r2SCAN run on Si(111) with a monolayer of H in on-top sites (one per top-layer Si), recoil ejection of SiH from the surface, kick 25° from the outward normal at a random open azimuth to the group SiH as a whole, which has 3 Si-Si bonds to the surface and whose Si lies 1.50 Å below the highest atom, 1.15 nm² cell at 0 K (remark: this method missed its lab check on differences between elements' cohesive energies) finished: energy required to fully detach neutral SiH without re-optimisation of either fragment = 6.95 eV